Simulation summary

Q: What does r2SCAN give for tetragonal titanium monoaluminide (TiAl) (P4/nmm, tetragonal) (-1.5% uniaxial deformation along [100], cell otherwise fixed)?
A: The DOS within ~0.2 eV of EF is 0.889 states/eV per atom, the elastic strain energy is 2.751 meV per atom and the uniaxial stress (tension positive) is -3.388 GPa.

Task: estimate the PBE result for rhombohedral silver gallium ditelluride (AgGaTe₂) (R3m, rhombohedral).
Answer: DOS within ~0.2 eV of EF 0.266 states/eV per atom and ⟨vF⟩ 3.252 10⁵ m/s

Task: estimate the vdW-DF-cx result for orthorhombic Mg₃B₅C (Amm2, orthorhombic) (-2.4% isotropic strain within the (010) plane).
Answer: DOS within ~0.2 eV of EF 0.144 states/eV per atom

Q: What does PW91 give for trigonal barium silicide (-4.5% isotropic strain within the (0001) plane)?
A: The DOS within ~0.2 eV of EF is 0.262 states/eV per atom, the ⟨vF⟩ is 5.615 10⁵ m/s, the elastic strain energy is 44.78 meV per atom and the mean in-plane stress σ∥ (positive = tensile) is -6.573 GPa.

Task: estimate the PBE result for orthorhombic Li₃Ag₃Sn₂ (Pmm2, orthorhombic) (+2% isotropic strain within the (001) plane).
Answer: DOS within ~0.2 eV of EF 0.266 states/eV per atom, elastic strain energy 3.758 meV per atom and mean in-plane stress σ∥ (positive = tensile) 1.576 GPa

Task: estimate the PBEsol result for TaCo (P-6m2) (remark: doubtful).
Answer: DOS within ~0.2 eV of EF 1.373 states/eV per atom

Task: estimate the PBEsol result for cubic CuPtNiGa (F4̄3m, cubic).
Answer: DOS within ~0.2 eV of EF 0.544 states/eV per atom and ⟨vF⟩ 5.324 10⁵ m/s

Q: What does TPSS give for tetragonal Pb₂BiVO₆ (P4/mmm, tetragonal) (at 6 GPa) (remark: not the ground state)?
A: The DOS within ~0.2 eV of EF is 0.121 states/eV per atom, the spin polarisation near the Fermi level is 58.91 % and the max. atomic spin moment ms is 0.994 Bohr magnetons.

Q: What does MS2 give for a nanosheet of TaSnS₂Se₂?
A: The DOS within ~0.2 eV of EF is 0.410 states/eV per atom.

Q: What does PBE give for rhombohedral Pd₄Al₃Sn (R3, rhombohedral) (same cell size and shape as Pd₄Al₃Ge)?
A: The DOS within ~0.2 eV of EF is 0.199 states/eV per atom.

Task: estimate the rSCAN result for a nanosheet of Mo₂ReS₆.
Answer: DOS within ~0.2 eV of EF 0.439 states/eV per atom

Task: estimate the PBEsol result for orthorhombic VCr₃B₃C (Amm2, orthorhombic).
Answer: DOS within ~0.2 eV of EF 0.656 states/eV per atom

Task: estimate the PBE result for cubic PdZnAl (F4̄3m, cubic).
Answer: DOS within ~0.2 eV of EF 0.404 states/eV per atom, ⟨vF⟩ 10.33 10⁵ m/s, polycrystalline shear modulus in the Voigt-Reuss-Hill approximation 2.79 GPa, Hill-averaged Young's modulus 8.29 GPa, second-order elastic constant C11 103.8 GPa and second-order elastic constant C12 96.08 GPa

Task: estimate the LDA result for orthorhombic ordered GaAs₀.₅Sb₀.₅ (Pmm2, orthorhombic) (same cell size and shape as Al₂AsSb).
Answer: DOS within ~0.2 eV of EF 0.372 states/eV per atom

Q: What does revPBE give for SnSi4C2Ge3 (Cm) (+2% uniaxial strain along [001])?
A: The DOS within ~0.2 eV of EF is 0.128 states/eV per atom.

Task: estimate the PBE result for tetragonal ScIrSi₃ (I4mm, tetragonal) (+1.5% uniaxial strain parallel to [110]).
Answer: DOS within ~0.2 eV of EF 0.311 states/eV per atom, elastic strain energy 1.040 meV per atom and uniaxial stress (tension positive) 1.397 GPa

Task: estimate the vdW-DF-C09 result for Nb2MnFe (P4/mmm) (on the lattice of V2MnFe).
Answer: DOS within ~0.2 eV of EF 0.781 states/eV per atom, ⟨vF⟩ 3.466 10⁵ m/s, spin polarisation near the Fermi level 26.65 % and max. atomic spin moment ms 0.510 Bohr magnetons

Task: estimate the PBE result for trigonal TaNbVN₃ (P3m1, trigonal) (+1.5% uniaxial strain parallel to [0001]) (remark: doubtful).
Answer: DOS within ~0.2 eV of EF 0.109 states/eV per atom

Task: estimate the revPBE result for orthorhombic ordered Ga₂S₁.₅Te₁.₅ (Immm, orthorhombic) (at 2 GPa).
Answer: DOS within ~0.2 eV of EF 0.368 states/eV per atom

Task: estimate the PBEsol result for orthorhombic ordered ZrTa₀.₅Nb₀.₅N₂ (Pmm2, orthorhombic).
Answer: DOS within ~0.2 eV of EF 0.320 states/eV per atom

Q: What does PBE give for cubic nickel disilicide (NiSi₂) (Fm3̄m, cubic)?
A: The DOS within ~0.2 eV of EF is 0.303 states/eV per atom and the ⟨vF⟩ is 6.960 10⁵ m/s.

Task: estimate the PBE result for monoclinic FeCoB₂ (P2₁/m, monoclinic) (+1.5% uniaxial strain parallel to [001]).
Answer: DOS within ~0.2 eV of EF 0.644 states/eV per atom, spin polarisation near the Fermi level -65.59 % and max. atomic spin moment ms 1.082 Bohr magnetons

Q: What does PBE give for BNbC2 (R3m) (on the lattice of BVC2)?
A: The DOS within ~0.2 eV of EF is 0.101 states/eV per atom.

Task: estimate the PW91 result for NaCl-type lanthanum monophosphide (remark: doubtful).
Answer: DOS within ~0.2 eV of EF 0.095 states/eV per atom